Computed values

Calculations on monoclinic BaSn6Bi2 [C2/m] with r2SCAN+rVV10 yield a shortest Sn–Sn distance of 2.96 Å, a NN Sn–Bi separation of 3.01 Å and a NN Ba–Sn separation of 3.54 Å.
With DFT (r2SCAN), we obtain for tetragonal Nb2NiCu [P4/mmm] a shortest Nb–Nb distance of 2.73 Å and a NN Ni–Cu separation of 2.73 Å.